DFT results

- CuFeRh2O5 (space group P-6m2): HSE06 energy of formation -1.08 eV/atom
- YMnC (space group Pnma): PBEsol net moment 0.00 μB/atom